Computed values

ZnCrO4 (P2/c) was studied in EV93, where its mean electron mass equals 1.10 m_e.
Within DFT-LDA, GaAlAsSb (No. 26) is found to have a volume of 25.3 Å³/atom.
BaZnCu (No. 187) was studied in GGA-PBEsol, where its volume equals 25.0 Å³/atom.
CoSn2 (No. 140) was studied in OFR2, where its theoretical band gap equals 0.00 eV.
CaScGa (No. 129) was studied in HSE, where its bulk modulus equals 44 GPa.
Hg4ZnSeTe4 (No. 160) was studied in GGA-PBEsol, where its theoretical band gap equals 0.00 eV.
Cd4SbAsBr2 (No. 82) was studied in HSE, where its volume equals 33.7 Å³/atom.
LaMnSbO6 (No. 149) ((10-10) biaxial strain, ε = -3%) was studied in GGA-PBEsol, where its volume equals 12.6 Å³/atom.
Within DFT-LDA, LaMo2Si2C (No. 123) (remark: without LO-TO splitting) is found to have a top optical phonon of 561 cm-1.
LiCuSe (No. 187) was studied in SevenNet-l3i5 (machine-learned potential), where its energy of formation equals -0.56 eV/atom.
CsKRb2Te2 (P-3m1) was studied in TM, where its hole mass (harmonic mean over directions) equals 0.524 m_e.
LiNbO2 (No. 194) ((10-10) biaxial strain, ε = +2%) was studied in PBEsol+DMFT, where its largest lasting moment of a d shell in the paramagnet equals 0.032 μB and its largest instantaneous moment of a d shell equals 1.512 μB.
AlGa2AsO7 (No. 8) was studied in r²SCAN, where its volume equals 11.2 Å³/atom.
Hg3ZnTe4 (No. 38) (pressure: 2 GPa) was studied in PET-OMat-S (machine-learned potential), where its volume equals 33.3 Å³/atom.
Within GGA-PBEsol, Cd6Te5Se (Cm) (+1.5% biaxial strain in the (010) plane) is found to have an energy relative to the unstrained cell of 2.971 meV/atom and a mean in-plane stress, positive in tension of 0.963 GPa.
As measured, Cd0.75Hg0.25Te (alloy, F-43m) has an optical gap of 1.15 eV (film, electrodeposited as x = 0.72, annealed at 300 C with Hg loss, optical absorption). Cd3HgTe4 (No. 25) was studied in DD-RSH-CAM, where its theoretical smallest direct gap equals 1.213 eV.